Computed values

compound  symmetry  case  functional  remark  result
trigonal Mn5HgS4Se2  No. 156  -  DFT (PBEsol)  -  mean density of states in a window of roughly ±0.4 eV centred on EF 0.411 states/eV per atom; spin polarization near the Fermi level -53.46 %; largest local magnetic moment (spin contribution) 4.335 Bohr magnetons
PtPd3Ge4  Pm  -  r2SCAN meta-GGA  -  mean bond length between the Pt site and its 10 nearest neighbours 2.741 Å
FePtNi2  P4/mmm  -  DFT (PBEsol)  -  lowest ω_opt(Γ) (< 0 if imaginary) 139.4 cm-1
KLi2LaBi2  P-3m1  -  DFT (PBEsol)  without LO-TO splitting  highest-frequency Γ mode without LO–TO splitting 352 cm-1
tetragonal NpCuPO  No. 129  -  BLYP  -  mean density of states in a window of roughly ±0.2 eV centred on EF 1.315 states/eV per atom; spin polarization near the Fermi level 95.46 %; largest local magnetic moment (spin contribution) 3.216 Bohr magnetons
cubic Ta3VC4  No. 221  -  PET-MAD-S 1.6 (machine-learned potential)  -  polycrystalline P-wave velocity 6.053 km/s; polycrystalline transverse sound velocity 3.495 km/s; Debye temperature (elastic) 524.9 K
monoclinic SnSbSe2  No. 11  -1.5% equibiaxial strain in (001)  SevenNet-l3i5 (machine-learned potential)  -  total energy per atom referenced to zero strain 1.079 meV/atom; average in-plane stress (tensile positive) -0.420 GPa
PbCd2SeTe2  P3m1  at 0.5 GPa  r²SCAN+SOC  -  electron effective mass m* 1.52 m₀
tetragonal Nb7Sn  No. 139  -  AM05  -  mean density of states in a window of roughly ±0.2 eV centred on EF 1.163 states/eV per atom
orthorhombic InAl2B2BiSb4  No. 44  applied [001]–[100] shear of +0.75%  r2SCAN meta-GGA  -  average distance from each atom to its closest neighbor 2.466 Å; shortest Bi nearest-neighbour distance 2.699 Å; longest Bi bond length in the first coordination shell 2.824 Å
FeNi2Te4  C2/m  +0.5% biaxial strain in the (100) plane  PET-OMat-S (machine-learned potential)  -  mean atomic volume 20 Å³ per atom
orthorhombic MnCo4Ga3  No. 47  +1.6% equibiaxial strain in (100)  N12  -  magnetic moment 0.6 μB/atom